Simulation summary

| crystal | case | method | remark | free-surface segregation energy, ΔE_seg^FS, relative to substitutional solute in bulk Mo, with the solute where cleavage leaves it (negative = segregation favored) [eV] |
|---|---|---|---|---|
| yttrium at the Σ5 (210)[001] symmetric tilt grain boundary in bcc molybdenum | one impurity atom per 0.89 nm² | r²SCAN | not checked against measurements | -2.47 |